Relaxed structures from a DFT study of interstitial Ni at the P core of the perfect 60° dislocation in GaP (F-43m)

They can include metastable forms and reference structures, such as a clean host or a free molecule. Learned potentials proposed many of the starting structures, and made any amorphous part.

The defect in the dipole's cell (Ga288NiP288, charge +3, net moment 1 μB), relaxed in r2SCAN:
577
Lattice="18.2202 -18.9769 -0.8794 21.7806 18.9769 0.4988 0 0 15.4207" pbc="T T T"
P 23.849 -0.412 -0.209
P 22.122 -3.56 0.016
Ga 17.643 -2.765 -0.001
Ga 24.34 -2.754 0.02
Ga 22.285 -5.928 0.136
P 15.491 -3.61 0.075
P 19.846 -16.202 0.183
Ga 15.501 -15.42 0.236
Ga 22.122 -15.391 0.188
P 22.29 -13.025 0.218
Ga 24.557 -12.26 0.247
Ga 17.86 -12.246 0.239
P 17.904 -9.884 0.242
P 24.617 -9.87 0.223
Ga 20.118 -9.083 0.206
P 20.066 -6.717 0.151
P 26.878 -6.644 0.204
Ga 15.648 -5.97 0.201
P 29.166 -3.291 0.184
P 15.65 -13.063 0.292
Ga 13.539 -9.174 0.329
Ga 26.872 -9.062 0.27
P 13.496 -6.85 0.309
Ga 29.133 -5.752 0.265
Ga 11.286 -3.269 0.355
P 11.329 -9.907 0.466
Ga 31.623 -2.632 0.47
P 10.897 -0.971 0.516
Ga 9.094 -6.19 0.574
P 38.891 -0.416 0.628
P 6.871 -6.804 0.674
P 9.101 -3.89 0.698
P 32.25 -0.311 0.7
Ga 34.56 0.425 0.658
Ga 4.961 -2.747 0.799
P 35.061 2.758 0.796
Ga 33.117 6.755 0.911
P 5.491 -0.408 0.975
Ga 1.161 0.431 1.005
Ga 30.904 3.805 0.958
P 30.893 6.102 1.012
Ga 7.756 0.393 1.052
P 8.458 2.672 1.137
P 28.747 3.001 1.114
Ga 28.66 9.855 1.107
Ga 26.496 6.798 1.191
P 26.455 9.123 1.207
Ga 10.892 3.362 1.293
P 10.876 5.793 1.25
P 24.335 5.948 1.308
Ga 13.133 6.674 1.31
P 13.133 9.091 1.251
P 19.876 9.084 1.334
Ga 15.393 9.883 1.315
Ga 22.093 9.886 1.302
P 22.146 12.249 1.326
P 15.452 12.273 1.315
Ga 24.358 13.064 1.279
P 24.524 15.428 1.35
Ga 24.466 3.599 1.37
P 17.701 5.923 1.378
Ga 19.922 6.72 1.365
Ga 17.723 13.038 1.351
P 17.918 15.407 1.408
Ga 20.2 16.216 1.411
P 15.639 2.734 1.457
P 22.316 2.753 1.466
Ga 17.861 3.559 1.465
P 13.961 -0.501 1.679
P 20.527 -0.418 1.706
P 27.158 -0.338 1.714
Ga 16.112 0.396 1.665
Ga 22.7 0.408 1.681
Ga 20.956 -2.765 1.918
P 18.765 -3.569 1.951
P 25.573 -3.508 1.991
Ga 14.423 -2.841 2.006
Ga 27.83 -2.652 2.041
Ga 29.071 0.87 1.966
Ga 18.776 -15.396 2.119
Ga 21.181 -12.232 2.147
P 21.238 -9.864 2.138
Ga 23.477 -9.079 2.141
P 16.75 -6.741 2.134
P 23.446 -6.7 2.081
Ga 18.942 -5.931 2.073
Ga 25.683 -5.89 2.108
P 16.538 -16.229 2.152
P 18.946 -13.034 2.161
Ga 14.599 -12.254 2.235
P 27.995 -9.902 2.218
Ga 16.81 -9.098 2.176
P 30.267 -6.609 2.223
P 12.397 -3.91 2.236
P 14.619 -9.914 2.261
Ga 12.427 -6.212 2.285
Ga 10.222 -9.191 2.42
Ga 32.558 -5.88 2.357
P 32.715 -3.494 2.405
P 10.21 -6.88 2.472
Ga 35.061 -2.75 2.461
Ga 5.822 -5.998 2.62
Ga 8.067 -3.017 2.632
P 35.572 -0.414 2.576
Ga 37.855 0.406 2.563
P 5.877 -3.653 2.705
Ga 31.363 0.69 2.67
Ga 34.099 3.639 2.743
P 10.729 -0.886 2.788
P 34.175 5.967 2.819
P 8.578 -0.702 2.947
P 2.225 -0.392 2.915
Ga 4.51 0.435 2.941
P 31.898 2.962 2.856
P 5 2.772 2.991
Ga 7.329 3.523 3.05
Ga 29.8 6.823 2.963
P 29.769 9.134 3.015
Ga 27.65 3.757 3.063
P 7.455 5.902 3.068
P 27.606 6.068 3.102
Ga 25.373 9.9 3.15
Ga 9.739 6.654 3.15
Ga 23.232 6.737 3.241
P 23.182 9.09 3.223
Ga 12.01 9.937 3.157
P 25.398 12.243 3.193
P 12.171 2.669 3.278
P 25.571 2.803 3.304
Ga 14.444 3.53 3.347
P 14.31 5.906 3.26
P 21.041 5.926 3.297
Ga 16.557 6.712 3.293
P 16.523 9.089 3.251
Ga 18.766 9.875 3.262
P 18.827 12.244 3.275
Ga 21.067 13.045 3.265
P 21.265 15.41 3.325
Ga 23.508 16.245 3.301
P 19.011 2.756 3.416
Ga 21.2 3.568 3.38
Ga 12.705 0.369 3.463
P 17.224 -0.42 3.631
P 23.848 -0.412 3.649
Ga 19.399 0.407 3.609
Ga 25.981 0.48 3.597
P 22.122 -3.56 3.876
Ga 17.652 -2.765 3.867
Ga 24.34 -2.754 3.877
P 19.847 -16.202 4.037
Ga 22.121 -15.392 4.04
P 20.066 -6.716 4.011
Ga 22.285 -5.928 3.995
P 15.501 -3.607 3.957
P 29.166 -3.29 4.04
Ga 11.187 -3.048 4.006
Ga 15.5 -15.417 4.093
P 22.291 -13.026 4.074
Ga 24.555 -12.252 4.105
Ga 17.86 -12.244 4.097
P 17.904 -9.882 4.102
P 24.617 -9.864 4.082
Ga 20.118 -9.082 4.064
Ga 26.872 -9.059 4.126
P 26.879 -6.642 4.06
Ga 15.651 -5.966 4.067
Ga 29.134 -5.751 4.121
P 15.649 -13.059 4.153
Ga 13.54 -9.167 4.218
P 13.5 -6.842 4.228
P 11.333 -9.909 4.324
Ga 31.623 -2.631 4.326
Ga 9.113 -6.131 4.414
P 6.889 -6.776 4.522
P 9.086 -3.81 4.511
P 38.898 -0.417 4.476
Ga 34.558 0.426 4.514
P 32.248 -0.31 4.557
Ga 4.982 -2.746 4.674
P 35.06 2.76 4.653
Ga 1.171 0.43 4.843
Ga 30.904 3.806 4.814
Ga 33.119 6.754 4.769
P 5.582 -0.418 4.851
Ga 7.918 0.372 4.935
P 30.894 6.102 4.868
P 8.497 2.68 4.971
P 28.747 3.001 4.97
Ga 26.501 6.806 5.047
Ga 28.671 9.877 4.963
P 10.881 5.813 5.103
P 13.136 9.099 5.105
P 26.465 9.134 5.061
Ga 24.36 13.066 5.139
Ga 10.917 3.392 5.161
Ga 24.469 3.603 5.226
P 17.7 5.924 5.233
P 24.34 5.953 5.164
Ga 13.138 6.685 5.166
Ga 19.921 6.72 5.221
P 19.877 9.085 5.19
Ga 15.395 9.888 5.17
Ga 22.093 9.887 5.159
P 15.454 12.277 5.17
P 22.147 12.251 5.183
Ga 17.726 13.04 5.205
P 24.537 15.429 5.212
P 15.633 2.748 5.307
P 22.319 2.756 5.322
Ga 17.857 3.559 5.32
P 17.92 15.408 5.261
Ga 20.203 16.217 5.262
P 13.823 -0.484 5.44
Ga 16.009 0.397 5.479
Ga 22.705 0.412 5.542
P 20.535 -0.416 5.571
P 27.157 -0.338 5.571
P 18.765 -3.566 5.817
P 25.574 -3.509 5.848
Ga 14.345 -2.811 5.835
Ga 20.956 -2.764 5.779
Ga 29.07 0.87 5.823
P 23.447 -6.702 5.939
Ga 18.941 -5.929 5.933
Ga 27.83 -2.653 5.898
P 16.539 -16.232 6.006
Ga 18.776 -15.398 5.971
P 18.948 -13.035 6.017
Ga 21.183 -12.234 6.002
P 21.24 -9.866 5.994
Ga 16.809 -9.093 6.036
Ga 23.479 -9.082 6.001
P 16.749 -6.736 5.999
Ga 25.684 -5.892 5.965
P 12.226 -3.666 6.031
Ga 14.598 -12.252 6.099
P 14.62 -9.912 6.135
P 27.996 -9.901 6.074
P 30.267 -6.609 6.079
Ga 12.361 -6.014 6.116
Ga 32.559 -5.879 6.213
Ga 10.227 -9.167 6.264
P 10.203 -6.853 6.313
P 32.716 -3.494 6.259
Ga 35.063 -2.75 6.314
P 35.574 -0.415 6.428
Ga 37.856 0.404 6.41
Ga 5.842 -5.978 6.477
Ga 8.143 -2.972 6.507
Ga 31.363 0.691 6.527
P 5.938 -3.633 6.568
Ga 34.099 3.641 6.6
P 31.898 2.964 6.712
P 34.174 5.97 6.679
P 8.8 -0.713 6.823
P 2.218 -0.395 6.757
Ga 4.502 0.425 6.767
P 5.005 2.762 6.837
Ga 29.803 6.832 6.817
Ga 7.341 3.511 6.89
Ga 27.651 3.761 6.919
P 7.46 5.894 6.916
P 29.774 9.144 6.868
P 27.609 6.072 6.958
Ga 9.742 6.656 7.006
Ga 12.011 9.939 7.013
Ga 25.379 9.908 7.004
P 25.414 12.252 7.047
P 12.184 2.646 7.11
P 14.311 5.907 7.114
Ga 16.555 6.713 7.148
Ga 23.233 6.739 7.095
P 16.523 9.09 7.106
P 23.186 9.094 7.078
Ga 18.765 9.875 7.118
P 18.826 12.244 7.13
Ga 21.065 13.044 7.12
P 25.572 2.805 7.16
Ga 14.43 3.528 7.196
Ga 21.197 3.566 7.234
P 21.041 5.926 7.152
P 21.26 15.408 7.179
Ga 23.501 16.241 7.151
Ga 12.643 0.297 7.293
P 19.006 2.757 7.269
Ga 19.361 0.404 7.449
P 17.169 -0.412 7.457
P 23.85 -0.411 7.508
Ga 25.983 0.482 7.455
P 22.123 -3.558 7.733
Ga 17.61 -2.755 7.71
Ga 24.342 -2.752 7.734
P 15.448 -3.585 7.791
P 19.847 -16.206 7.889
Ga 15.501 -15.423 7.947
Ga 22.124 -15.399 7.883
P 22.293 -13.033 7.928
P 24.621 -9.88 7.94
Ga 20.12 -9.082 7.919
P 20.068 -6.715 7.866
P 26.88 -6.647 7.917
Ga 15.627 -5.942 7.915
Ga 22.286 -5.926 7.851
P 29.167 -3.292 7.896
P 15.653 -13.067 8.007
Ga 24.562 -12.273 7.961
Ga 17.861 -12.245 7.951
P 17.907 -9.883 7.957
Ga 26.874 -9.067 7.985
P 13.451 -6.757 8.046
Ga 29.134 -5.754 7.977
Ga 11.194 -2.945 8.031
P 10.676 -0.678 7.978
Ga 13.515 -9.102 8.054
P 11.324 -9.886 8.178
Ga 31.623 -2.633 8.181
Ga 9.103 -6.162 8.27
P 38.89 -0.419 8.325
P 6.881 -6.793 8.38
P 9.114 -3.871 8.368
P 32.25 -0.312 8.411
Ga 34.56 0.424 8.367
Ga 4.967 -2.759 8.515
P 35.061 2.758 8.507
Ga 33.118 6.772 8.623
P 5.503 -0.431 8.705
Ga 7.811 0.345 8.658
Ga 1.159 0.429 8.682
Ga 30.906 3.813 8.669
P 30.895 6.111 8.724
P 8.491 2.642 8.808
P 28.749 3.007 8.826
Ga 28.665 9.867 8.818
Ga 26.497 6.801 8.902
P 26.46 9.127 8.916
Ga 10.917 3.362 8.98
P 10.881 5.795 8.952
P 24.336 5.949 9.019
Ga 13.135 6.68 9.018
P 13.134 9.095 8.961
P 19.877 9.084 9.044
Ga 15.394 9.886 9.025
Ga 22.092 9.885 9.013
P 22.145 12.248 9.037
P 15.452 12.275 9.025
Ga 24.358 13.06 8.99
Ga 24.464 3.6 9.082
P 17.701 5.925 9.087
Ga 19.921 6.72 9.075
Ga 17.724 13.039 9.061
P 17.918 15.406 9.116
P 24.528 15.42 9.062
Ga 20.201 16.214 9.116
P 15.635 2.746 9.155
P 22.313 2.754 9.177
Ga 17.855 3.56 9.173
P 13.852 -0.479 9.31
P 20.511 -0.416 9.416
P 27.162 -0.337 9.426
Ga 16.021 0.395 9.354
Ga 22.688 0.409 9.392
Ga 20.942 -2.762 9.626
P 18.749 -3.563 9.655
P 25.576 -3.509 9.702
Ga 14.347 -2.794 9.712
Ga 29.074 0.874 9.676
Ga 18.777 -15.4 9.823
P 21.241 -9.867 9.847
P 16.74 -6.731 9.839
P 23.448 -6.703 9.792
Ga 18.933 -5.926 9.78
Ga 25.685 -5.891 9.819
Ga 27.832 -2.652 9.753
P 16.54 -16.236 9.859
P 18.949 -13.038 9.869
Ga 14.595 -12.243 9.938
Ga 21.183 -12.235 9.853
P 27.995 -9.919 9.932
Ga 16.805 -9.089 9.883
Ga 23.48 -9.082 9.852
P 30.265 -6.615 9.935
P 14.612 -9.899 9.957
Ga 12.359 -6.018 10.002
P 12.241 -3.68 9.975
Ga 10.224 -9.16 10.131
Ga 32.557 -5.883 10.068
P 32.714 -3.496 10.115
P 10.196 -6.847 10.185
Ga 35.061 -2.752 10.169
Ga 5.834 -5.992 10.33
Ga 8.132 -3.032 10.322
P 35.574 -0.417 10.282
Ga 37.857 0.402 10.265
P 5.92 -3.647 10.414
Ga 31.366 0.692 10.38
Ga 34.1 3.643 10.452
P 34.174 5.973 10.528
P 8.717 -0.748 10.567
P 2.168 -0.398 10.614
Ga 4.422 0.426 10.592
P 31.899 2.965 10.565
P 4.988 2.748 10.695
Ga 7.334 3.466 10.709
Ga 29.803 6.834 10.674
P 29.772 9.146 10.727
Ga 27.65 3.762 10.774
P 7.461 5.858 10.781
P 27.608 6.074 10.813
Ga 9.745 6.63 10.858
P 23.183 9.09 10.933
Ga 12.008 9.93 10.869
Ga 25.375 9.902 10.859
P 25.406 12.246 10.903
P 12.198 2.66 10.951
P 25.571 2.806 11.014
Ga 14.445 3.531 11.044
P 14.312 5.907 10.968
P 21.038 5.923 11.008
Ga 16.556 6.712 11.002
Ga 23.23 6.736 10.951
P 16.523 9.088 10.961
Ga 18.765 9.873 10.972
P 18.825 12.242 10.985
Ga 21.064 13.041 10.974
P 21.257 15.405 11.035
Ga 23.499 16.231 11.005
Ga 12.646 0.324 11.141
P 19.001 2.754 11.125
Ga 21.193 3.564 11.091
P 17.174 -0.419 11.326
Ga 19.362 0.403 11.313
Ga 25.98 0.482 11.305
P 23.847 -0.411 11.355
P 15.469 -3.596 11.646
P 22.119 -3.559 11.579
Ga 17.625 -2.761 11.566
Ga 24.338 -2.753 11.584
P 19.843 -16.203 11.745
Ga 22.116 -15.393 11.743
P 20.065 -6.716 11.713
Ga 22.284 -5.927 11.701
Ga 15.502 -15.421 11.797
P 15.651 -13.063 11.85
P 22.289 -13.029 11.781
Ga 24.557 -12.268 11.81
Ga 17.86 -12.246 11.802
P 17.904 -9.884 11.804
P 24.619 -9.877 11.789
Ga 20.118 -9.082 11.769
Ga 26.873 -9.068 11.836
P 26.88 -6.648 11.77
Ga 15.637 -5.953 11.769
Ga 29.134 -5.754 11.832
P 29.167 -3.293 11.751
P 10.586 -0.608 11.774
Ga 13.529 -9.145 11.9
P 13.478 -6.814 11.885
Ga 11.154 -2.921 11.931
P 11.328 -9.902 12.031
Ga 31.624 -2.632 12.036
Ga 9.099 -6.136 12.141
P 6.881 -6.782 12.24
P 38.883 -0.419 12.187
Ga 34.563 0.425 12.222
P 9.079 -3.828 12.251
P 32.252 -0.311 12.265
Ga 7.535 0.238 12.305
Ga 4.956 -2.816 12.374
P 35.062 2.759 12.36
Ga 30.905 3.807 12.523
Ga 33.118 6.76 12.477
P 5.353 -0.464 12.565
Ga 1.146 0.434 12.555
P 30.894 6.104 12.577
P 8.495 2.626 12.698
P 28.748 3.002 12.679
Ga 28.666 9.874 12.676
Ga 10.966 3.36 12.84
P 10.886 5.788 12.821
Ga 26.498 6.805 12.758
P 13.134 9.09 12.818
P 26.461 9.132 12.772
Ga 24.351 13.047 12.848
Ga 24.466 3.602 12.936
P 17.695 5.915 12.943
P 24.338 5.951 12.874
Ga 13.141 6.673 12.876
Ga 19.916 6.714 12.932
P 19.872 9.078 12.9
Ga 15.393 9.882 12.881
Ga 22.088 9.88 12.869
P 22.139 12.241 12.894
P 15.451 12.272 12.881
Ga 17.722 13.037 12.916
P 24.515 15.405 12.924
P 15.622 2.729 13.015
P 22.316 2.755 13.031
Ga 17.848 3.549 13.032
P 17.915 15.405 12.971
Ga 20.196 16.213 12.972
P 13.804 -0.504 13.201
Ga 15.997 0.375 13.214
Ga 22.7 0.41 13.245
P 20.528 -0.418 13.267
P 27.158 -0.338 13.278
Ni 9.578 0.718 13.277
P 18.763 -3.568 13.509
Ga 20.953 -2.765 13.48
Ga 29.072 0.869 13.53
P 23.445 -6.702 13.644
Ga 18.941 -5.93 13.634
P 25.573 -3.509 13.554
Ga 14.369 -2.817 13.564
Ga 27.829 -2.653 13.606
P 16.538 -16.23 13.715
Ga 18.776 -15.398 13.684
P 18.946 -13.036 13.724
Ga 21.181 -12.234 13.71
P 21.238 -9.866 13.7
Ga 16.811 -9.098 13.737
Ga 23.477 -9.082 13.704
P 16.75 -6.741 13.692
Ga 25.683 -5.892 13.672
Ga 14.6 -12.26 13.792
P 14.623 -9.923 13.809
P 27.996 -9.911 13.785
P 30.266 -6.612 13.79
Ga 12.379 -6.107 13.823
P 12.287 -3.777 13.766
Ga 32.557 -5.882 13.923
Ga 10.223 -9.182 13.98
P 10.196 -6.87 14.034
P 32.715 -3.495 13.97
Ga 35.062 -2.75 14.026
P 35.574 -0.415 14.141
Ga 37.857 0.405 14.128
Ga 5.855 -5.959 14.192
Ga 8.199 -2.936 14.242
Ga 31.364 0.689 14.234
P 5.975 -3.599 14.29
Ga 34.099 3.638 14.307
P 31.898 2.962 14.42
P 34.174 5.967 14.383
P 2.172 -0.392 14.479
Ga 4.424 0.457 14.516
P 4.992 2.771 14.547
Ga 29.801 6.824 14.527
Ga 7.333 3.503 14.618
Ga 27.65 3.757 14.628
P 7.457 5.886 14.626
P 29.77 9.135 14.58
P 27.606 6.068 14.667
Ga 9.741 6.643 14.718
Ga 12.009 9.933 14.724
Ga 25.383 9.915 14.716
P 9.007 -0.7 14.813
P 14.301 5.882 14.829
Ga 23.234 6.741 14.806
P 16.517 9.078 14.817
P 23.189 9.098 14.789
Ga 18.76 9.868 14.828
P 18.821 12.239 14.841
P 25.423 12.264 14.76
Ga 21.059 13.04 14.831
P 12.157 2.584 14.856
P 25.571 2.803 14.869
Ga 14.431 3.497 14.912
Ga 21.198 3.567 14.945
P 21.042 5.926 14.862
Ga 16.549 6.698 14.859
P 21.25 15.405 14.89
Ga 23.488 16.237 14.864
P 19.007 2.753 14.98
P 17.199 -0.423 15.169
Ga 12.765 0.28 15.152
Ga 19.382 0.402 15.158
Ga 25.982 0.48 15.161
